Computed values

With HISS, we obtain for a substitutional Ge impurity at the La site (Ge_{La}) in A-type La2O3 (net spin 1 μB at charge 0 and 0 μB at charge -1, in a metastable form at charge 0) (remark: one charge is never the lowest (negative U); such barriers missed their lab check, and real ones can be far lower) a classical electron capture barrier at charge 0 from the configuration coordinate diagram of 0.41 eV and a non-radiative electron-capture barrier by Marcus theory, starting from charge state 0 of 0.40 eV.
Calculations on Mo randomly substituted for Al in Al in Fm-3m (5.8 per 100 lattice sites) with r2SCAN on PBEsol geometries yield an approximate percentage of the projected density of states at EF on Al atoms of 55 % and an approximate percentage of the projected density of states at EF on Mo atoms of 46 %.
Calculations on an O atom (neighbours Zn at 1.84 Å (which has 4 O), Zn at 1.89 Å (4 O), In at 2.09 Å (6 O)) in amorphous indium gallium zinc oxide with an atomic ratio of In:Ga:Zn = 3:1:1 (defect-free, quenched sample 5, 1 eV broadening, energy scale calibrated to ZnO's measured peak) with r2SCAN with half a core hole (remark: such values missed their lab check; a learned potential made the glass) yield an O K-edge XANES onset energy at σ = 0.25 Mb of 531.79 eV, a centroid energy of the O K-edge absorption spectrum between 528 and 548 eV of 538.79 eV, an O K-edge XANES peak energy (peak 1 of 3) of 534.0 eV, an absorption peak position E_peak at the O K edge (peak 2 of 3) of 535.3 eV and an energy position of peak 3 of 3 in the O K-edge absorption spectrum of 539.7 eV.
Calculations on Au on Si's site next to In on Si's site in diamond cubic Si in Fd-3m (charge 0, spin 1, about C3v symmetry, nucleus: Au with 3 Si at 2.40 to 2.41 Å and 1 In at 2.75 Å, part of the defect and with the most spin) with DFT-HSE06 (remark: the ground state is unsure) yield a site spin magnetisation (Voronoi-cell integration) of 0.307 electrons, a s contribution to the site's PAW-sphere spin magnetisation of -0.008 electrons, a Np↑ − Np↓ in the atom's PAW sphere of 0.162 electrons and a d contribution to the site's PAW-sphere spin magnetisation of 0.054 electrons.
Calculations on SiGe (F-43m) with V on 1.56% of the Ge sites (3.7×10²⁰ cm⁻³) (ordered alloy, periodic array of neutral dopants, at the undoped r2SCAN lattice, no spin-orbit coupling) with DFT-r2SCAN (remark: not checked against measurements) yield a mean energy of the majority-spin V d level in the conduction band above the valence band edge of 1.24 eV, an onset of the majority-spin V d-derived states in the conduction band above the VBM of 1.01 eV, a top of the spin-majority V d-derived band in the CB, measured from the VBM of 1.59 eV, an occupation of the V d level in the conduction band in the majority-spin channel of 0.0 % and a V contribution to the V d level in the conduction band, majority-spin channel of 41 %.
With ωB97X-V, we obtain for the product complex of the gas-phase protolysis WH3F3 + H2 → WH4F2 + HF (singlet) a sum of Hirshfeld charges on the atoms of the first reactant of -0.14 e.
With ωB97M-V/SMD//B3LYP-D4, we obtain for the second transition state for hydrolysis of the Ge–Si bond in the SiGe cluster model GeH2(SiH3)-SiH3 in water (4 further explicit waters, in pure water, direct path with no adduct; at this point: Ge-O breaks and H transfer) a q_IAO(central Ge) of 0.60 e and an IAO partial charge of the leaving silicon atom of -0.13 e.
Calculations on B on Mg's site next to N on O's site in MgO in Fm-3m (charge -1, spin 1/2, about Cs symmetry, nucleus: O with 5 Mg at 1.95 to 2.05 Å, 2.81 Å from the atom with the most spin) with DFT-HSE06 (remark: this charge is never the stable one) yield a Np↑ − Np↓ in the atom's PAW sphere of 0.019 electrons.
With DFT-HSE06, we obtain for a substitutional Pd impurity at the Si site (Pd_{Si}) in zircon-type ZrSiO4 a ZPL (h⁺ capture at q = -2) of 3.41 eV, a relaxation energy for hole capture in charge state -2 of 1.01 eV, a mean phonon energy Eph for capture of a hole by the -2 charge state of 70 meV, a Huang–Rhys factor (lower bound) for hole capture in the -2 charge state of 14.3, a classical hole capture barrier from the configuration coordinate diagram (initial charge -2) of 1.43 eV and an emission peak energy for radiative hole capture in charge state -2 of 2.40 eV.
Calculations on Cl-substituted α-quartz SiO2(0001) (4.9 O nm⁻² removed from the clean siloxane surface, 2 Cl added per O removed) (1.44 nm² cell) with r2SCAN+rVV10 (remark: a rebuilt layer, which a real surface needn't reach) yield an Ev of the slab's upper half relative to E_vac of -8.35 eV and a lowest empty level of the top half of the slab, measured from vacuum of -1.58 eV.
Calculations on Mo on Al's site in wurtzite AlN in P63mc (charge 0, spin 1/2, about Cs symmetry, nucleus: Mo with 5 N at 1.98 to 2.63 Å, part of the defect and with the most spin) with DD-PBE0 on HSE06 geometries (remark: the ground state is unsure) yield a site spin magnetisation (Voronoi-cell integration) of 0.791 electrons.
Calculations on an I atom (bonded to Si) of intact adsorbed SiI4 on (2×2)-O/Ru(0001) (0.25 ML, hcp hollow) (coverage 0.99 per nm²) with RPBE ΔSCF on r2SCAN+rVV10 geometries (remark: its lab check passed, but had no case like this; at best metastable, as a reacted form is lower; a charge-transfer final state, so the main line may lie higher) yield a BE(I 3d5/2) relative to the Fermi edge with single-line experimental calibration of 619.28 eV.
With rev-vdW-DF2, we obtain for the SiH3SiHSiH3/HfSi(210) adsorption system (Si-terminated surface, crystal axes chosen so that b < c < a) a minimum adsorbate–surface Si–Hf distance of 2.56 Å, a nearest-neighbour distance from adsorbate Si to surface Si of 2.51 Å, a minimum adsorbate–surface H–Hf distance of 2.01 Å, a longest Si-H bond length in the adsorbate of 1.64 Å and a longest Si-Si bond length in the adsorbate of 2.65 Å.
With DFT-HSE06, we obtain for an added O atom (bonded to 1 Zn at 2.00 Å, 1 Hf at 2.07 Å and 1 In at 2.13 Å; 1.1 Å into the amorphous InGaZnO4 from the interface) at interstitial O (charge -2; 1.1 Å into the amorphous InGaZnO4 from the interface) in a stack of a-HfO2 on a-InGaZnO4 (remark: one small model of the interface; includes a wider rearrangement of the stack; atoms move off their sites) an oxygen partial atomic charge (IAO scheme, ground state) of -0.97 e.
Calculations on In on Hf's site near the interface of amorphous HfO2 on amorphous In2O3 (2.2 Å into the amorphous HfO2 from interface 1, at a site bonded to 6 O) with DFT-r2SCAN (remark: one site in one model; a metastable level in HSE06; involves a charge at which the stack's own anions bond to each other; the same calculation in HSE06 missed its lab check) yield a trap energy ET − EV for the +1/0 transition, with respect to the a-In2O3 valence band of 0.78 eV.
With binary-encounter-Bethe (BEB) theory on G0W0 levels//ωB97X-D3(BJ), we obtain for gaseous HfCp(NMe2)2 (name: (cyclopentadienyl)bis(dimethylamido)hafnium) (remark: not checked against measurements) a maximum total electron ionization cross section σ_max of 36.0 Å² and an incident electron energy at maximum ionization cross section of 69 eV.
With DFT-HSE06, we obtain for Mo-site Ni paired with a neighbouring S vacancy in free-standing ML 2H-MoS2 (remark: such sites, shapes and spins missed their lab check) a total spin magnetization for charge state -1 of 1 Bohr magnetons, a dNN(Ni–S), q = -1 of 2.20 Å, a QB(Ni) at q = -1 of 0.56 e, a total spin magnetization for charge state -2 of 2 Bohr magnetons, a dNN(Ni–S), q = -2 of 2.31 Å and a QB(Ni) at q = -2 of 0.69 e.
With ωB97X-D3(BJ), we obtain for the gas-phase ligand exchange Ru(C2H5)Cp(CO)2 + SiH2I2 → RuCpI(CO)2 + SiH2ICH2CH3 a S(TS) − S(reactants) at 298 K and 1 bar, singlet path, reactants at infinite separation of -198.1 J/(mol K) and a zero-point contribution to the transition-state enthalpy relative to the separated reactants, singlet path of 1.1 kJ mol⁻¹.
With r2SCAN-D4/SMD//B3LYP-D4, we obtain for the reaction of OH⁻ with SiF3-CH2NH2 in water that breaks the Si-C bond (cluster model of an as-made or post-plasma low-k film) (3 further explicit waters, etchant at 1 mol/L, associative path) (remark: this method missed its lab check) a free energy of activation ΔG_act (25 °C, max. rise from reactants or any prior minimum) of 105.3 kJ mol⁻¹ and a log10 of the reaction rate per bond in 1/s from the Eyring equation at 25 °C with 1 M etchant of -5.6.
With rev-vdW-DF2, we obtain for the reaction AlCl3* → AlCl2* + Cl* on Al/Sc-terminated Al3Sc(111) precovered with 2.5 Me-amd per nm² (2.03 nm² cell, Me-amd: N,N'-dimethylacetamidinate) (remark: this method missed its lab check on clean surfaces' barriers; the saddle has no imaginary mode on a rigid slab; the layer rearranges into a higher form than its reference, and a lower one may exist; the clean surface's cell may differ in width) a transition-state destabilisation relative to the clean surface, both energies referenced to the gas (positive = less stable) of 0.33 eV.
With LAK on r2SCAN geometries, we obtain for an O atom (bonded to 3 In at 2.13 to 2.21 Å) in amorphous In-Zn oxide (In:Zn = 5:1) (defect-free, quenched sample 4) (remark: such values missed their lab check; a learned potential made the glass) a ¹⁷O NMR quadrupolar coupling parameter C_Q of -2.05 MHz.
Calculations on the removal of one surface atom as H2O(g) on SrO-ended tetragonal SrTiO3(001) after HBr adsorption at 2.5 per nm² on the bare surface (1.21 nm² cell) with RPBE//r2SCAN+rVV10 (remark: not checked against measurements; an upper bound) yield a lowest removal energy found among the sites, with any ligands supplied by the surface of 0.72 eV.
Calculations on Au on Ti's site in rutile TiO2 in P42/mnm (net spin 0 μB at charge -1 and 1 μB at charge -2) with DD-r2SCAN (remark: depends on the cell's size; a lower state was found; such values missed their lab check) yield an E_rel (q = -1, from the q = -2 geometry) of 1.07 eV, a Huang–Rhys factor for lattice relaxation after the charge-state change -2 → -1, evaluated in charge state -1 of 19, a ħΩ (charge -1, -1/-2 configuration coordinate) of 49 meV, an E_rel (q = -2, from the q = -1 geometry) of 0.95 eV, a Huang–Rhys factor for lattice relaxation after the charge-state change -1 → -2, evaluated in charge state -2 of 19 and a ħΩ (charge -2, -1/-2 configuration coordinate) of 43 meV.
Calculations on O interstitial (O_i) near the interface, o-Hf0.5Zr0.5O2(100) on a-SiO2 (0.4 Å into the orthorhombic Hf0.5Zr0.5O2 from interface 2, bonded to 1 Hf + 1 Si + 1 Zr at charge +2, bonded to 1 Hf + 1 Si + 1 Zr at charge -2) with DFT-HSE06 (remark: one site in one model; a metastable level; the defect moves or rebonds away from this site; this method missed its lab check; includes rebonding) yield an ε_vert(-1 → -2) − E_VBM(orthorhombic Hf0.5Zr0.5O2) of 4.87 eV, a relaxation energy after the vertical transition from charge -1 to -2 of 3.40 eV and a mass-weighted distortion ΔQ (-1/-2) of 15.8 amu^½ Å.
Calculations on the reaction SiCl4* → SiCl3* + Cl* on Si-terminated tetragonal WSi2(112) precovered with 4.8 Cl per nm² (1.24 nm² cell) with r2SCAN+rVV10//rev-vdW-DF2 (remark: the same calculation in rev-vdW-DF2 missed its lab check on clean surfaces' barriers; the surface itself rearranges; the layer rearranges into a higher form than its reference, and a lower one may exist; the barrier may be too high, as the path starts above the reactants' lowest state) yield a reverse barrier referenced to the products adsorbed separately of 2.03 eV.
With DFT-PBEsol, we obtain for Cl_Co at the Σ3 (112)[1-10] STGB in fluorite-structured CoSi2 (one solute atom per 1.04 nm²) (remark: not checked against measurements) a lowest segregation energy, referenced to a substitutional site in bulk CoSi2 (negative values favour segregation) of -0.46 eV.
With r2SCAN+rVV10, we obtain for the reaction Si-O + NH3 → Si-NH2 + H-O of one molecule with one Si-O bond in HfSiO4 glass (at one 1.59 Å bond picked for a low transition state, with the attacked Si bonded to 4 O, and the leaving O to 1 Si and 1 Hf at an angle of 117° to the bond, in the product) (remark: a learned potential made the glass; other bonds change too; the attacked bond doesn't fully break) a q_Bader(attacked Si) of 3.22 e, an AIM charge on the departing oxygen atom of -1.43 e, a Bader charge on the N atom of the molecule of -1.56 e and an atoms-in-molecules (AIM) net charge of the transferred hydrogen of 0.69 e.
With LAK on r2SCAN geometries, we obtain for an O atom (bonded to 1 In and 3 Zn; 3.44 Å from the defect) at an O vacancy (charge 0; the missing O was bonded to 4 Zn; nearest metals Zn at 1.6 Å, Zn at 1.8 Å, Zn at 1.9 Å, Zn at 2.1 Å and Zn at 3.5 Å) in a-In-Zn-O (cation ratio In:Zn = 1:3) (remark: such values missed their lab check; a learned potential made the glass) a ¹⁷O NMR quadrupolar coupling parameter C_Q of -2.21 MHz.
With DFT-HSE06, we obtain for a substitutional Ti impurity at the Hf site (Ti_{Hf}) in ferroelectric orthorhombic HfO2 (charge +1, spin 1/2, about C1 symmetry, nucleus: Hf with 7 O at 2.03 to 2.26 Å, 2.26 Å from the atom with the most spin) (remark: hardly checked against measurements for such a metal; a lower, rearranged state exists; the electron may be partly the host's own; the isotropic part lacks core polarization) a smallest-magnitude principal value of the ¹⁷⁷Hf hyperfine tensor of -7.76 MHz, a ¹⁷⁷Hf principal hyperfine coupling constant (middle by magnitude) of -8.68 MHz and a ¹⁷⁷Hf A-tensor eigenvalue of largest magnitude of -9.06 MHz.
With rev-vdW-DF2, we obtain for the reaction Si2H6* → SiH3SiH2* + H* on Co/Si-terminated CoSi(100) precovered with 2.6 acac per nm² (1.56 nm² cell, acac: acetylacetonate) a transition-state Si–H bond length for the bond being broken of 2.62 Å, a TS imaginary mode frequency with a frozen slab (absolute value) of 457 cm^-1, a net Bader charge of the adsorbate at the transition state of -0.32 e and an E_ZPE(TS) − E_ZPE(IS) of -0.02 eV.
Calculations on a Zn atom (bonded to 4 O; to 5 O without the defect; 3.63 Å from the defect) at an O vacancy holding two H (charge +2; as one H on metal and a hydroxyl; the missing O was bonded to 3 Ga; nearest metals Ga at 1.5 Å, Zn at 2.9 Å, Ga at 3.0 Å, Ga at 3.0 Å and Ga at 3.0 Å) in amorphous indium gallium zinc oxide with an atomic ratio of In:Ga:Zn = 1:4:1 with LAK on r2SCAN geometries (remark: such values missed their lab check; a learned potential made the glass; includes a lasting rearrangement of the glass) yield a ⁶⁷Zn quadrupolar coupling constant C_Q of -19.9 MHz.
With rev-vdW-DF2, we obtain for an ordered monolayer of the alkyne C8H6 (R-C≡CH → RCC* + ½ H2, R = phenyl) on clean cobalt (0001) surface (3.17 molecules per nm², 1 per cell) (remark: not checked against measurements) a monolayer formation energy per molecule from the uncoated substrate and the vapor (negative values favorable) of -2.44 eV, a reaction energy per unit area relative to the uncoated surface and gas-phase molecules (negative = favorable) of -7.8 eV/nm² and a work function of the surface without the monolayer of 5.23 eV.